{"compound": "Zr3VCN3", "space_group": "P4/mmm", "system": "on the lattice of Zr3HfCN3", "method": "r2SCAN meta-GGA", "D(E) averaged from about 0.2 eV below to about 0.2 eV above E_F [states/eV per atom]": 0.357, "spin polarization around the Fermi energy [%]": 41.64, "max. atomic spin moment m_s [Bohr magnetons]": 1.864}
{"compound": "Nb3P2", "space_group": "No. 127", "method": "DFT-LDA", "D(E) averaged from about 0.2 eV below to about 0.2 eV above E_F [states/eV per atom]": 0.682}
{"compound": "GeSiC", "space_group": "No. 46", "method": "r2SCAN+D3(BJ)", "D(E) averaged from about 0.2 eV below to about 0.2 eV above E_F [states/eV per atom]": 0.360}
{"compound": "Ti4IrNi3", "space_group": "R-3m", "method": "DFT-LDA", "D(E) averaged from about 0.2 eV below to about 0.2 eV above E_F [states/eV per atom]": 1.295}
{"compound": "FeSc2Si2", "space_group": "No. 71", "method": "r2SCAN meta-GGA", "D(E) averaged from about 0.2 eV below to about 0.2 eV above E_F [states/eV per atom]": 0.530, "arithmetic mean of the Voigt and Reuss shear moduli [GPa]": 90.38, "VRH Young's modulus [GPa]": 221.6, "Poisson's ratio from the Hill-averaged bulk and shear moduli": 0.226, "longitudinal sound velocity v_l (polycrystalline) [km/s]": 7.780, "v_t (polycrystal) [km/s]": 4.628}
{"compound": "Hg2RhAl3", "space_group": "No. 166", "system": "external pressure of 10 GPa", "method": "HSE06 hybrid DFT", "D(E) averaged from about 0.2 eV below to about 0.2 eV above E_F [states/eV per atom]": 0.195, "arithmetic mean of the Voigt and Reuss shear moduli [GPa]": 44.82, "VRH Young's modulus [GPa]": 121.9, "c11 [GPa]": 175.5, "c12 [GPa]": 108.3, "c13 [GPa]": 119.3}
{"compound": "ThCr2Ge2", "space_group": "No. 139", "system": "external pressure of 5 GPa", "method": "r2SCAN meta-GGA", "D(E) averaged from about 0.2 eV below to about 0.2 eV above E_F [states/eV per atom]": 0.387, "max. atomic spin moment m_s [Bohr magnetons]": 3.201}
{"compound": "YSi2", "space_group": "P6/mmm", "system": "+1.12% shear strain between [1-100] and [11-20]", "method": "GGA-PBEsol", "D(E) averaged from about 0.2 eV below to about 0.2 eV above E_F [states/eV per atom]": 0.580, "⟨v_F⟩ [10⁵ m/s]": 6.920}
{"compound": "MnIr2Sn4", "space_group": "No. 166", "method": "GGA-PBEsol", "remark": "not the ground state", "D(E) averaged from about 0.2 eV below to about 0.2 eV above E_F [states/eV per atom]": 0.664, "spin polarization around the Fermi energy [%]": -35.24, "c11 [GPa]": 150.8, "c12 [GPa]": 121.2, "c13 [GPa]": 116.9, "c33 [GPa]": 128.4}
{"compound": "In4GaP4Bi", "space_group": "No. 160", "method": "DFT-LDA", "D(E) averaged from about 0.2 eV below to about 0.2 eV above E_F [states/eV per atom]": 0.120}
{"compound": "hexagonal Sb2Te", "space_group": "No. 164", "system": "applied [11-20]–[1-100] shear of +3%", "method": "vdW-DF-cx", "D(E) averaged from about 0.2 eV below to about 0.2 eV above E_F [states/eV per atom]": 0.075}
{"compound": "PdAu4", "space_group": "No. 71", "method": "MS0", "D(E) averaged from about 0.2 eV below to about 0.2 eV above E_F [states/eV per atom]": 0.354}